{"compound": "amorphous SiO2 with 4.1 OH per 100 Å² of surface", "system": "reaction O-H* + InCp → O-In* + CpH (InCp = (cyclopentadienyl)indium), 1.45 nm² periodic slab, gas held at 10 Pa", "method": "transition-state theory on optB88-vdW//r2SCAN+rVV10", "remark": "r2SCAN+rVV10 missed its lab check on sticking probabilities; one patch of a glass that a learned potential made; the adsorbed and transition states count from slightly different forms of the surface; the slab has a lower form", "Ea(from adsorbed state, 250 °C) in the Arrhenius rate law [eV]": 0.69, "log10 of the first-order rate constant for reaction of the adsorbed species, in s⁻¹, at 250 °C": 6.3}
{"compound": "amorphous Si3N4, surface groups: 4.3 NH2/nm² + 4.3 NH/nm²", "system": "reaction C2H2N3* + H2 → triazole + H* at a full inhibitor layer of 1,2,4-triazole (bound by triazole + NH2* → C2H2N3* + NH3; 3.4 per nm²), 1.16 nm² periodic slab, gas held at 10 Pa", "method": "transition-state theory on rev-vdW-DF2//r2SCAN+rVV10", "remark": "r2SCAN+rVV10 missed its lab check on layers' densities and losses; its edge-sharing tetrahedra may be unusually reactive; one patch of a glass that a learned potential made; the slab has a lower form", "Ea(from adsorbed state, 250 °C) in the Arrhenius rate law [eV]": 2.77, "log10 of the first-order rate constant for reaction of the adsorbed species, in s⁻¹, at 250 °C": -13.7, "log10 of the reactive sticking probability at 250 °C": -27.2}